Calculations on rock-salt ZrN(111) surface with DFT (r2SCAN) yield a surface energy of 2.60 J/m2.

With DFT (r2SCAN), we obtain for Sm5Ga2Te2 in Cmce a density of 7.48 g/cm³, an energy above competing phases of -13 meV/atom and a states at Fermi level of 0.53 per eV per atom.